Calculated properties

Within r²SCAN+rVV10 on rescaled rev-vdW-DF2 geometries, a layer of atomic F on the Si-terminated CoSi2(111) surface (10.1 × 10¹⁴ F atoms/cm²) (remark: the same calculation in rev-vdW-DF2 missed its lab check on pure metals; the thin clean slab is slightly more stable with its upper planes slid) is found to have a mean adsorption energy per F atom (F taken from gaseous HF minus ½ H2, negative if exothermic) of -1.30 eV.